Computed values

[r2SCAN+rVV10] short-circuited ZrN(111)/wz-Al0.75Sc0.25N(0001)/ZrN(111) heterostructure with each electrode terminated by its Zr plane, 8 cation layers, cation-ordered alloy with the minority species in zigzag chains, rocksalt-structured ZrN strained into lattice match with the film, sharp-interface monodomain model, layers indexed from the interface at the tail of P (remark: not checked against measurements): layer-projected DOS at the Fermi energy, cation layer 7 = 0.0054 per eV per cation, layer-projected DOS at the Fermi energy, cation layer 8 = 0.030 per eV per cation
[a collision-limit estimate on CCSD(T)//PBE0-D3(BJ)] the gas-phase reaction [Cu(NH2)]2 → 2 Cu(NH2) (remark: not checked against measurements): upper bound on log10(k∞/s⁻¹) at 200 °C = -9.6, upper bound on log10(k∞/s⁻¹) at 300 °C = -4.8, upper bound on log10(k∞/s⁻¹) at 400 °C = -1.3
[r2SCAN+rVV10] Si-doped antipolar orthorhombic Pbca Hf0.5Zr0.5O2 with 6.25% of the cation sites occupied by Si, on a (111) polar-phase template at -1% epitaxial strain, in its own energetically favored orientation, one Hf15Zr15Si2O64 quasirandom configuration (remark: not checked against measurements): theoretical E_g (counting any defect levels) = 4.2 eV
[harmonic transition-state theory on RPBE//rev-vdW-DF2] MoOF4 + Zn → MoOF3 + ZnF reaction with all species adsorbed on Mo(110) (remark: only an estimate, as no saddle converged; further bonds break past the saddle): lg(k_f/s⁻¹) at 200 °C, site-normalised, unit coverages = 8.5, lg(k_f/s⁻¹) at 300 °C, site-normalised, unit coverages = 9.5, lg(k_f/s⁻¹) at 400 °C, site-normalised, unit coverages = 10.2, log10 k_b (s⁻¹ per site, unit coverages) at 300 °C = 3.8
[rev-vdW-DF2//r2SCAN+rVV10] bare tungsten(110), reaction MoCl5 → MoCl4* + Cl* at a full inhibitor layer of methanesulfonic acid (bound by MeSO3H → CH3SO3* + ½ H2; 6.1 per nm²), cell footprint 1.48 nm² (remark: not checked against measurements; from a constrained structure, not a true saddle): transition-state level, with the zero of energy at the separated reactants = 2.97 eV, shift of the transition-state energy by the inhibitor, inhibited less uninhibited surface, each at its best site = 9.11 eV
[ωB97M-V//ωB97X-D3(BJ)] gaseous P(CF3)3, name: tris(trifluoromethyl)phosphine: cation relaxation energy (E_relaxed − E_neutral geometry) = -0.81 eV
[DFT-r2SCAN] Ga-Zn-O in the amorphous phase (Ga:Zn at. ratio 5:1), Ga atom (with a share of the trapped electrons; neighbours O at 1.86, 1.88 and 1.98 Å; nearest metal Ga at 2.38 Å; 1.7 Å from the defect) at an O vacancy holding one H (charge -1; as H on metal; the missing O was bonded to 2 Ga and 2 Zn; nearest metals Ga at 1.4 Å, Ga at 1.7 Å, Ga at 2.1 Å, Ga at 3.0 Å and Ga at 3.6 Å) (remark: not checked against measurements; a learned potential made the glass; metals trap two of the electrons, and in HSE06 such forms are almost never as stable as charge +1; without the cell's charged background, about 0.2 eV higher per unit of positive charge; with the core hole its sign may differ): initial-state gallium 1s core-electron binding energy minus its mean value in the film without defects = -0.10 eV, ΔE_B(Ga 1s, initial state) with respect to the same site in the defect-free cell = -0.40 eV
[optB88-vdW//r2SCAN+rVV10] bare cobalt(0001), reaction Ru(EtCp)2 → C14H17Ru* + H* (by C-H scission; Ru(EtCp)2 = bis(ethylcyclopentadienyl)ruthenium) at a full inhibitor layer of aniline (bound by aniline → C6H6N* + ½ H2; 2.0 per nm²), less one molecule per cell,, cell footprint 1.47 nm² (remark: not checked against measurements; an unconfirmed saddle): transition-state level, with the zero of energy at the separated reactants = -0.71 eV, activation barrier from the adsorbed state = 0.48 eV, shift of the transition-state energy by the inhibitor, inhibited less uninhibited surface, each at its best site = -0.26 eV
[transition-state theory on r2SCAN+rVV10] bare ruthenium(0001), reaction HfCl4 → HfCl3* + Cl* at a full inhibitor layer of pyridine (bound by pyridine → pyridine*; 2.5 per nm²), 1.57 nm² surface unit cell, gas-phase pressure of 10 Pa (remark: not checked against measurements; the inhibitors move aside, over an unknown barrier; the product can fall back, so it assumes a further step that takes 1 s; with estimated vibrations): common logarithm of the net per-site reaction rate in s⁻¹ at 150 °C, competition from other reactions ignored = 4.2, common logarithm of the net per-site reaction rate in s⁻¹ at 250 °C, competition from other reactions ignored = 4.1, common logarithm of the net per-site reaction rate in s⁻¹ at 350 °C, competition from other reactions ignored = 3.0
[rev-vdW-DF2//r2SCAN+rVV10] H-adsorbed Ir(100) (θ = 13.6 H/nm², initially adsorbate-free surface), reaction H(g) → H(surface), simulation cell with a 1.18 nm² cross-section parallel to the surface (remark: r2SCAN+rVV10 missed its lab check): integral reaction energy at this coverage, averaged from zero coverage = -3.10 eV
[r2SCAN ΔSCF on r2SCAN+rVV10 geometries] β-Si3N4(0001) with 6.0 NH2 and 6.0 NH per nm², surface N atom (bonded to 2 Si, and to Ga of the adsorbate; 1.4 Å below the adsorbate-free surface's top heavy atom) beside the adsorbed product of the step N-GaMe2* + NH3 → N-GaMe(NH2)* + CH4 (earlier: GaMe3 binds at N-H and loses Me as CH4), coverage 0.67 per nm² (remark: its lab check passed, but had no case like this; the product may have lower forms): N 1s binding energy (referenced to the vacuum level of the adsorbate-free surface, calibrated to one measured line) = 400.14 eV, N 1s core-level shift with respect to the substrate line = -0.28 eV, initial-state part of BE(N 1s) − BE(substrate N 1s) = -0.16 eV, final-state component of the N 1s CLS (referenced to the substrate line) = -0.12 eV
[r2SCAN+rVV10] B2H6 on an initially clean (111) surface of CoSi2, topmost layers Si-Co-Si, non-dissociative adsorption, θ = 0.91 nm⁻² (remark: not checked against measurements; at best metastable, as a reacted form is lower in r2SCAN+rVV10): adsorption energy, defined as E(adsorbate/surface) − E(surface) − E(free adsorbate) = -0.24 eV
[r2SCAN ΔSCF] amorphous mixed oxide of indium, gallium and zinc in the atomic proportions 1:3:6, O atom (neighbours Ga at 1.85 Å (which has 4 O), Ga at 1.85 Å (4 O), Zn at 2.02 Å (3 O); 3.46 Å from the defect) at an O vacancy (charge 0; the missing O was bonded to 1 Ga and 2 Zn; nearest metals Ga at 1.5 Å, Zn at 1.6 Å, Zn at 2.6 Å, Ga at 2.9 Å and Zn at 3.7 Å) (remark: not checked against measurements; a learned potential made the glass; includes a lasting rearrangement of the glass): O 1s BE shift vs. mean O BE of the defect-free film = -0.21 eV
[r2SCAN+rVV10] otherwise H-covered Si(110), band of the scissor of SiH2 bonded to two Si (one mode per cell) at the reacting site before the step Si2H5* → SiH* + SiH4(g) (at two bonded surface atoms (Si-Si2H5 and Si-H)), 1.3 nm² cell: ν̃_harm = 911 1/cm, ω_harm (D in place of H) = 662 1/cm
[DFT-r2SCAN] Σ3 (22-1)/(001) asymmetric tilt boundary with a [1-10] tilt axis in diamond-structured Ge (remark: not checked against measurements; may not be converged): separation energy = 1.80 J/m2
[DFT-HSE06] sphalerite (zinc sulphide), P(S), minimum-energy configuration at every charge state (remark: not checked against measurements): charge-state -1 relaxation volume, Fermi level pinned to the valence band edge = 2.3 Å3, defect relaxation volume in charge state -1 at E_F = E_CBM = -7.9 Å3, dE_f/dε_∥ ((001) biaxial strain, tension positive, charge state -1, E_F = E_VBM) = -9 meV/%, dE_f/dε (uniaxial stress ∥ [110], tensile ε > 0, q = -1, E_F = E_VBM) = -4 meV/%
[PBEsol ΔSCF on HSE06 geometries] Si(001)–SiO2 interface model 3, O atom (bonded to 2 Si at 1.62 Å with an angle of 152°; 2.0 Å from the defect's centre; 0.1 Å into the amorphous SiO2 from the interface) at a Si dangling bond (backed by two Si and one O) with added F (charge 0; 0.2 Å into the Si from the interface) in a stack (remark: atoms' shifts narrowly missed their lab check; one small model of the interface): O 1s core-electron binding energy shift (ΔCEBE), zeroed at the interior average of the amorphous SiO2 film without the defect = -0.81 eV, initial-state contribution to the O 1s core-level shift relative to the mean line position inside defect-free amorphous SiO2 = 0.10 eV, O 1s CLS, screening part (ref. mean line inside defect-free a-SiO2) = -0.91 eV
[CCSD(T)//ωB97X-D3(BJ)] the gas-phase dissociation SiF(OH) → SiF + OH (remark: not checked against measurements): bond dissociation energy D_0 = 5.51 eV
[LAK on r2SCAN geometries] amorphous mixed oxide of indium, gallium and zinc in the atomic proportions 5:1:3, In atom (bonded to 6 O; 3.84 Å from the defect) at an O vacancy holding one H (charge +1; as H on metal; the missing O was bonded to 3 In and 1 Zn; nearest metals In at 2.0 Å, In at 2.4 Å, In at 2.5 Å, Zn at 2.9 Å and In at 3.4 Å) (remark: such values missed their lab check, which had only other elements; a learned potential made the glass; the structure isn't a minimum in HSE06): C_Q (e²qQ/h) of ¹¹⁵In = -100 MHz
[ωB97M-V/SMD//B3LYP-D4] silicon oxidation by aqueous H2O2 in the cluster approximation (Si-Si bond of Si(OH)3-SiH3), stepwise oxidative pathway, 1 M etchant, 3 added explicit waters (remark: this method missed its lab check): electronic energy of the entrance-channel complex relative to the separated-reactant asymptote = -43.1 kJ/mol, ΔE_elec of TS1 (Si–O formation, H transfer) vs. separated reactants = 9.9 kJ/mol, electronic energy of adduct IM1 with respect to the separated reactants = 7.2 kJ/mol, E_el(TS2, H transfer) − E_el(separated reactants) = 6.9 kJ/mol, relative electronic energy of the second intermediate (adduct, separated reactants set to zero) = -6.3 kJ/mol, electronic energy of the third transition state relative to the separated reactants (Si-O forms, Si-Si breaks, O-O breaks and 2 H transfers) = 43.8 kJ/mol
[DFT-r2SCAN] TaC (tantalum carbide) (Fm-3m), decohesion between adjacent (110) planes, cleavage across an interplanar gap of 1.58 Å, exposing Ta and C atoms on each side (remark: r2SCAN probably overstates the clean faces' magnetism): rigid decohesion energy at an opening of 0.15 Å = 0.232 J/m2, rigid decohesion energy at an opening of 0.3 Å = 0.793 J/m2, rigid decohesion energy at an opening of 0.45 Å = 1.528 J/m2, rigid decohesion energy at an opening of 0.56 Å = 2.110 J/m2, rigid decohesion energy at an opening of 0.6 Å = 2.324 J/m2, rigid decohesion energy at an opening of 0.8 Å = 3.355 J/m2
[r2SCAN-D4//ωB97X-D3(BJ)] splitting of a free GeHF2 molecule into neutral GeF2 and H fragments (remark: not checked against measurements): bond dissociation energy D_0 = 1.15 eV
[DFT-HSE06] m-zirconium dioxide, W(i) (remark: a lower state may be missing; spin-orbit coupling matters here, and is left out; less sure for a partly filled d or f shell; the host's gap may be too narrow; this method missed its lab check): (3+/2+) charge transition level above the VBM = 3.21 eV, (3+/2+) charge transition level below the CBM = 2.05 eV, (2+/+) charge transition level above the VBM = 3.80 eV, (2+/+) charge transition level below the CBM = 1.46 eV, (+/0) charge transition level above the VBM = 4.28 eV, (+/0) charge transition level below the CBM = 0.98 eV
[harmonic transition-state theory on optB88-vdW//rev-vdW-DF2] dissociation of adsorbed CCHCHCHC into adsorbed CCHCHCC and H on the Al/Rh-terminated RhAl(110) surface (remark: the same calculation in rev-vdW-DF2 missed its lab check on barriers): base-10 logarithm of the forward reaction rate constant in s⁻¹ at 200 °C = -4.7, base-10 logarithm of the forward reaction rate constant in s⁻¹ at 300 °C = -1.6, base-10 logarithm of the forward reaction rate constant in s⁻¹ at 400 °C = 0.5, log10 k_b (s⁻¹ per site, unit coverages) at 300 °C = 1.6